When scandium sesquisulfide (P2₁/m) is calculated with r²SCAN, the volume is 21.8 Å³ per atom. We ran HISS on palladium tetrafluoride (Fdd2) ((001) biaxial strain, ε = +0.8%) and found that its calculated smallest direct gap is 3.963 eV. We ran r²SCAN on lithium hexafluorozirconate (P3̄1m) and found that its highest zone-centre vibration of the computed cell is 578.7 cm⁻¹. We ran HSE on Zr3S4Te2 (P-3m1) (at 3 GPa) and found that its density of states within about 0.2 eV of the Fermi level is 0.159 states/eV per atom. We ran HSE06+D3 on PH4Br (P4/nmm) (+1.5% shear strain between [100] and [001]) and found that its calculated smallest direct gap is 5.464 eV, its energy relative to the unstrained cell is 0.101 meV/atom and its shear stress is 0.168 GPa. When LiYNiSi (F4̄3m) is calculated with r2SCAN50, the volume is 14.7 Å³ per atom. When magnesium orthostannate (Pbam) is calculated with HSE, the calculated smallest direct gap is 4.736 eV. When Sr₂Ga₂Si₂PN₅ (P1) (cell parameters taken from Sr₂Al₂Si₂PN₅) is calculated with GGA-PBEsol, the static dielectric constant is 14.1. We ran DFT-LDA on La₃ScO (Pm3̄m) and found that its density of states within about 0.4 eV of the Fermi level is 0.951 states/eV per atom. We ran r²SCAN on YScSbAsO₈ (I4̄m2) (remark: doubtful) and found that its hole mass (harmonic mean over directions) is 1.775 m_e. When HfTaSnSe₆ (P3m1) is calculated with DFT-LDA, the density of states within about 0.2 eV of the Fermi level is 0.293 states/eV per atom. When CuIn3N2S2 (P-4m2) is calculated with GGA-PBEsol, the elastic constant C44 is 47.70 GPa, the Poisson's ratio (Hill average) is 0.342, the longitudinal speed of sound in a polycrystal is 5.082 km/s, the transverse speed of sound in a polycrystal is 2.490 km/s and the elastic Debye temperature is 318.1 K.